Calculated properties

Calculations on ordered Hf0.5Ti0.5Si0.5Ge0.5 (space group Pmm2) with GGA-PBE yield a formation energy of -0.45 eV per atom.

Calculations on InMg2AgSe4 (space group Cm) with WC (remark: doubtful: it includes the strain energy of another functional's geometry) yield a formation energy of -0.78 eV per atom.

With GGA-PBE, we obtain for PbSbO3 (space group Pm-3m) a formation energy of -1.08 eV per atom.

With SCAN, we obtain for ordered Ta0.5Nb0.5C (space group P3m1) (remark: doubtful: it includes the strain energy of another functional's geometry) a formation energy of -0.65 eV per atom.

Calculations on SrAl2PbO6 (space group P4/mmm) with GGA-PBE yield a formation energy of -2.20 eV per atom.

With DFT-LDA, we obtain for PbGe (space group F-43m) a formation energy of 0.26 eV per atom.

With GGA-PBE, we obtain for Ni3Ru3Sc2C2 (space group P-4m2) a formation energy of -0.30 eV per atom.

Calculations on ordered Cd0.4Zn0.6O (space group R3m) with MACE-MPA-0 (machine-learned potential) yield a formation energy of -1.36 eV per atom.

With PET-OMAD-S+D3(BJ) (machine-learned potential), we obtain for Al2GaYN4 (space group P-42m) a formation energy of -1.19 eV per atom.

Calculations on Cd5PbSe6 (space group P3m1) with PET-OMAD-S (machine-learned potential) yield a formation energy of -0.51 eV per atom.

With DFT-LDA, we obtain for ordered In0.25Ga0.75S (space group P3m1) a formation energy of -0.70 eV per atom.

With r²SCAN, we obtain for MoZrTiSi6 (space group P2) a formation energy of -0.46 eV per atom.

With PET-OMat-S (machine-learned potential), we obtain for CuRuTa2 (space group P4mm) a formation energy of -0.10 eV per atom.

Calculations on cubic barium zirconium oxide (space group Pm-3m) with GGA-PBEsol yield a formation energy of -3.38 eV per atom. Experiment gives it a formation enthalpy of -1779.5 kJ/mol (298 K).

Calculations on Ta4C3 (space group R3m) with r²SCAN (remark: doubtful: it includes the strain energy of another functional's geometry) yield a formation energy of -0.68 eV per atom.

Calculations on ordered In0.5Ga0.25Al0.25P0.5As0.5 (space group Cm) with PBE+D3(BJ) (remark: doubtful: it includes the strain energy of another functional's geometry) yield a formation energy of -0.27 eV per atom.

Calculations on RuZrPb2O6 (space group R3m) with SevenNet-0 (machine-learned potential) yield a formation energy of -1.70 eV per atom.

Calculations on cubic WLiO3 (space group Pm-3m) with r²SCAN yield a formation energy of -2.19 eV per atom.

Calculations on TaAl2SbO8 (space group P2) with GGA-PBEsol yield a formation energy of -2.62 eV per atom.

With PET-OMat-S+D3(BJ) (machine-learned potential), we obtain for Ca3AsCl3 (space group Pm-3m) a formation energy of -2.21 eV per atom.

With SevenNet-l3i5 (machine-learned potential), we obtain for ScAlBN3 (space group P3m1) a formation energy of -0.95 eV per atom.

Calculations on TiMoPt3Co3 (space group P-4m2) with GGA-PBEsol yield a formation energy of -0.35 eV per atom.

Calculations on Zr2TiMoSi8 (space group P2) with GGA-PBEsol yield a formation energy of -0.61 eV per atom.

Calculations on BiAlNi3 (space group P-6m2) with AM05 (remark: doubtful: it includes the strain energy of another functional's geometry) yield a formation energy of 0.01 eV per atom.

With revTPSS, we obtain for Pt3TiSi3Ge (space group Pm) (remark: doubtful: it includes the strain energy of another functional's geometry) a formation energy of -0.60 eV per atom.

Calculations on Lu2GaAlO6 (space group C2/m) with GGA-PBE (remark: doubtful: it includes the strain energy of another functional's geometry) yield a formation energy of -2.79 eV per atom.

With GGA-PBEsol, we obtain for SbGa2AlN4 (space group P-42m) a formation energy of -0.25 eV per atom.

With DFT-LDA, we obtain for MnRuSe4 (space group Cmmm) (remark: doubtful: it includes the strain energy of another functional's geometry) a formation energy of -0.11 eV per atom.

With rev-vdW-DF2, we obtain for MoTaSe4 (space group P-6m2) a formation energy of -0.73 eV per atom.

Calculations on PF4I (space group P4/nmm) with GGA-PBE yield a formation energy of -1.83 eV per atom.

With GGA-PBE, we obtain for PtSrBaO4 (space group I4mm) a formation energy of -1.82 eV per atom.

Calculations on ZnZr3 (space group Pmm2) with GGA-PBEsol yield a formation energy of -0.03 eV per atom.